First-principles data

DFT-PBEsol gives the band of the antisymmetric Si-H stretch of SiH2 bonded to Cl and Si (one mode per cell) at the reacting site after the step SiH2Cl2(g) → SiH2Cl* + Cl* (at two neighbouring top atoms (bare Si and bare Si)) on Si(111) slab with H atoms on the remaining surface sites (computational cell 1.2 nm² in area) (remark: not checked against measurements; the product may have lower forms) an infrared intensity I_⊥ (per cell, field perpendicular to the surface plane) of 1.3 km/mol.
r2SCAN+rVV10 predicts that the band of the bend of OH bonded to two Hf (the lower in wavenumber of 2 such; 3 modes per cell) at the reacting site before the step N-H* + HfCl4 → N-HfCl3* + HCl on aminated monoclinic-phase HfO2(001) surface with 3.8 nm⁻² bridging NH2 plus 3.8 nm⁻² bridging OH (computational cell 1.1 nm² in area) (remark: not checked against measurements) has an infrared intensity I_⊥ (per cell, field perpendicular to the surface plane) of 47 km/mol.
r2SCAN+rVV10 gives the band of the bend of CH bonded to two C and two W (mixed with the bend of CH bonded to two C and three W; the 4th highest in wavenumber of 5 such; one mode per cell) at the reacting site after the step RuCp2 → Ru(C5H5)* + C5H5* on bare W(110) (1.1 nm² cell) (remark: not checked against measurements; the product may have lower forms) an infrared intensity I_⊥ (per cell, field perpendicular to the surface plane) of 3.6 km/mol.
r2SCAN+rVV10 gives the band of the scissor of CH2 bonded to C and N (mixed with the antisymmetric deformation of CH3 bonded to C; 5 modes per cell) at the reacting site after the step O-H* + Hf(NEt2)4 → O-Hf(NEt2)3* + HNEt2 on Q³ α-cristobalite SiO2(101) surface (4.9 SiOH nm⁻²) (computational cell 1.6 nm² in area) (remark: not checked against measurements; the product may have lower forms) an infrared intensity I_⊥ (per cell, field perpendicular to the surface plane) of 4.6 km/mol.
r2SCAN+rVV10 gives the band of the bend of NH bonded to two Si (one mode per cell) at the reacting site after the step N-H* + SiMe3(NMe2) → N-SiMe3* + HNMe2 on β-Si3N4(10-10) with 4.5 NH2 and 4.5 NH per nm² (1.3 nm² cell) (remark: not checked against measurements; the product may have lower forms) an infrared intensity I_⊥ (per cell, field perpendicular to the surface plane) of 60 km/mol.
r2SCAN+rVV10 gives the band of the rock of CH3 bonded to N (the 2nd highest in wavenumber of 3 such; 4 modes per cell) at the reacting site after the step Hf(NMe2)4 → Hf(NMe2)3* + NMe2* on clean p(2×2)-reconstructed Ge(100) surface with asymmetric dimers (computational cell 1.3 nm² in area) (remark: not checked against measurements; the product may have lower forms) an infrared intensity I_⊥ (per cell, field perpendicular to the surface plane) of 6.9 km/mol.
rev-vdW-DF2 predicts that the band of the skeletal bend at C bonded to two C and three Ru (mixed with the Ru-C stretch of CH bonded to two C and Ru; bend of CH bonded to two C and Ru; one mode per cell) at the reacting site after the step C5H5* → C5H4* + H* (earlier: Cp is adsorbed alone) on pristine Ru(0001) (computational cell 1.0 nm² in area) (remark: not checked against measurements; the product may have lower forms) has an infrared intensity I_⊥ (per cell, field perpendicular to the surface plane) of 2.2 km/mol.
r2SCAN+rVV10 gives the band of the symmetric C-H stretch of CH3 bonded to Ir (one mode per cell) at the reacting site after the step GaMe3 → GaMe2* + Me* on pristine Ir(111) (computational cell 1.0 nm² in area) (remark: not checked against measurements; the product may have lower forms) an infrared intensity I_⊥ (per cell, field perpendicular to the surface plane) of 3.5 km/mol.
DFT-PBEsol predicts that the band of the bend of CH bonded to two C and two Mo (mixed with the bend of CH bonded to two C and Mo; C-C stretch of CH bonded to two C and Mo; the 4th highest in wavenumber of 7 such; 2 modes per cell) at the reacting site before the step C5H5* → C5H4* + H* (earlier: Cp is adsorbed alone) on pristine Mo(110) (computational cell 1.1 nm² in area) (remark: not checked against measurements) has an infrared intensity I_⊥ (per cell, field perpendicular to the surface plane) of 1.2 km/mol.
DFT-PBEsol gives the band of the O-H stretch of hydrogen-bonded OH bonded to three Al (4 modes per cell) at the reacting site before the step O-H* + HfCl4 → O-HfCl3* + HCl on hydroxylated (1-102) face of α-Al2O3 with 4.1 singly coordinated and 4.1 multiply coordinated OH groups per nm² (computational cell 1.2 nm² in area) (remark: not checked against measurements) an infrared intensity I_⊥ (per cell, field perpendicular to the surface plane) of 720 km/mol.
DFT-PBEsol gives the band of the bend of OH bonded to Ga and In (the higher in wavenumber of 2 such; one mode per cell) at the reacting site after the step O-H* + HfCl4 → O-HfCl3* + HCl on amorphous InGaZnO4 surface with 6.9 OH groups per nm² (computational cell 1.2 nm² in area) (remark: not checked against measurements; one small patch, and a learned potential made the glass; the product may have lower forms; rough, from few k-points) a total in-plane IR intensity per cell (both components added) of 100 km/mol.
rev-vdW-DF2 predicts that the band of the rock of CH3 bonded to C (mixed with the rock of CH3 bonded to N; the higher in wavenumber of 2 such; 2 modes per cell) at the reacting site after the step N-H* + Hf(NEtMe)4 → N-Hf(NEtMe)3* + HNEtMe on NH2/H-terminated AlN(10-10) (one NH2 on each surface Al, one H on each surface N) (computational cell 0.9 nm² in area) (remark: not checked against measurements; the product may have lower forms) has an infrared intensity I_⊥ (per cell, field perpendicular to the surface plane) of 0.8 km/mol.
DFT-PBEsol predicts that the band of the rock of CH3 bonded to Si (mixed with the antisymmetric Si-C stretch of CH3 bonded to Si; the lower in wavenumber of 2 such; 2 modes per cell) at the reacting site after the step SiMe3(NMe2) → SiMe3* + NMe2* on bare hexagonal La2O3(0001) (1.2 nm² cell) (remark: not checked against measurements; the product may have lower forms; rough, from few k-points) has a total in-plane IR intensity per cell (both components added) of 170 km/mol.
rev-vdW-DF2 predicts that the band of the C-C stretch of CH bonded to two C and Co (mixed with the bend of CH bonded to two C and Co; the higher in wavenumber of 2 such; 2 modes per cell) at the reacting site after the step CoCp(CO)2 → Co(C5H5)(CO)* + CO* on pristine Rh(111) (computational cell 1.0 nm² in area) (remark: not checked against measurements; the product may have lower forms) has an infrared intensity I_⊥ (per cell, field perpendicular to the surface plane) of 0.0 km/mol.
DFT-PBEsol gives the band of the antisymmetric deformation of CH3 bonded to Si (mixed with the antisymmetric deformation of CH3 bonded to N; 6 modes per cell) at the reacting site after the step SiMe3(NMe2) → SiMe3* + NMe2* on pristine Ag(111) (computational cell 1.2 nm² in area) (remark: not checked against measurements; the product may have lower forms) an infrared intensity I_⊥ (per cell, field perpendicular to the surface plane) of 3.0 km/mol.
r2SCAN+rVV10 gives the band of the rock of SiH2 bonded to C and Si (mixed with the motion of the slab's own bonds; one mode per cell) at the reacting site after the step SiH3CH3(g) → SiH2CH3* + H* (at the two atoms of one dimer (bare Si and bare Si)) on clean Si0.25Ge0.75(001)-(2×1) surface (computational cell 2.5 nm² in area) (remark: not checked against measurements; the product may have lower forms) an infrared intensity I_⊥ (per cell, field perpendicular to the surface plane) of 0.6 km/mol.